Calculated properties

* orthorhombic Ga4InPAs4 (Imm2, no. 44), (100)-oriented surface, slab thickness = 8.1 Å: TASK electron affinity 3.41 eV
* orthorhombic Mg2BaO3 (Immm, no. 71), (100)-oriented surface, slab thickness = 3.5 Å: hybrid DFT (HSE06) electron affinity 1.53 eV
* hexagonal CdPbSe2 (P63mc, no. 186), (10-10)-oriented surface, slab thickness = 11.0 Å: DFT (r2SCAN) electron affinity 3.84 eV
* PbAl2TiO6 (C2/c), (001) surface, 5.5 Å film: HSEsol+SOC electron affinity 2.62 eV
* orthorhombic copper germanium sulphide (Fdd2, no. 43), (010)-oriented surface, slab thickness = 11.2 Å: HSE12s electron affinity 4.22 eV
* orthorhombic silver(I) tricyanomethanide (Ima2, no. 46), nanosheet, thickness of 2 layers: HISS electron affinity 1.98 eV
* Lu2O3 (R-3c), (0001) surface, 9.8 Å film: DFT-PBEsol electron affinity 1.33 eV; vs observed: Lu2O3 (Ia-3): electron affinity = 2 eV
* orthorhombic Al2BP3 (Imm2, no. 44), (100)-oriented surface, slab thickness = 9.0 Å: hybrid DFT (HSE06) electron affinity 4.48 eV
* PbTe2 (Pnnm), (001) surface, 9.5 Å film: DFT-PBEsol electron affinity 3.97 eV
* InGaS2 (C2/c), (010) surface, 11.9 Å film: DFT (LDA) electron affinity 5.38 eV
* monoclinic Al2InP2As (Cm, no. 8), (010)-oriented surface, slab thickness = 4.0 Å: MVS electron affinity 3.47 eV
* SrWO4, (010) film, about 12 Å thick (on the ordered crystal's own axes): WC electron affinity 2.88 eV